Computed values

Calculations on tetragonal Sc<sub>4</sub>AlInSi<sub>4</sub> in P4/m (+4.5% shear strain between [110] and [001]) with DFT (r2SCAN) yield a nearest-neighbor distance averaged over all atoms of 2.563 angstrom, a shortest center-to-vertex distance in the Al coordination polyhedron of 2.578 angstrom and a maximum first-shell bond length around aluminum of 2.579 angstrom. Calculations on CdPbCu4O6 in Pmm2, orthorhombic (keeping the CaCdCu4O6 lattice) with DFT (r2SCAN) yield a nearest-neighbor distance averaged over all atoms of 1.951 angstrom and an average of the 6 shortest interatomic distances from the Pb site of 2.551 angstrom. Calculations on BaSr2CaS4 in Cmmm (-3% biaxial strain in the (001) plane, other dimensions held) with hybrid DFT (HSE06) yield a nearest-neighbor distance averaged over all atoms of 2.892 angstrom, a shortest center-to-vertex distance in the Ba coordination polyhedron of 3.048 angstrom and a maximum first-shell bond length around barium of 3.083 angstrom. With DFT (r2SCAN), we obtain for a 2D form of titanium disulphide (TiS<sub>2</sub>) (+2% biaxial strain in its plane) a nearest-neighbor distance averaged over all atoms of 2.441 angstrom, a thickness between the outermost atoms of 2.751 angstrom, a shortest center-to-vertex distance in the S coordination polyhedron of 2.441 angstrom and a maximum first-shell bond length around sulfur of 2.441 angstrom. With DFT (PBEsol), we obtain for Ni7Ge in Pmm2 a nearest-neighbor distance averaged over all atoms of 2.448 angstrom, a lattice parameter along the a axis of 4.047 angstrom, a b-axis lattice constant of 4.952 angstrom, a c-axis length of 4.272 angstrom and an average of the 12 shortest interatomic distances from the Ni site of 2.472 angstrom. With DFT (r2SCAN), we obtain for fcc gold (+2.4% uniaxial strain along [110]) (remark: doubtful: the k-mesh, or the interpolation on it, may be too coarse) a nearest-neighbor distance averaged over all atoms of 2.902 angstrom, a shortest center-to-vertex distance in the Au coordination polyhedron of 2.902 angstrom and a mean transverse strain ε<sub>trans</sub> of -1.208 %. With DFT (r2SCAN), we obtain for tetragonal V<sub>2</sub>Fe in I4/mmm (on the lattice of V2Ru) (remark: doubtful) a nearest-neighbor distance averaged over all atoms of 2.563 angstrom and an average of the 8 shortest interatomic distances from the Fe site of 2.563 angstrom. Calculations on AgBC4PN3 in R3m (+2.4% uniaxial strain along [11-20], other dimensions held) with hybrid DFT (HSE06) yield a nearest-neighbor distance averaged over all atoms of 1.384 angstrom, a shortest center-to-vertex distance in the N coordination polyhedron of 1.152 angstrom and a maximum first-shell bond length around nitrogen of 1.153 angstrom.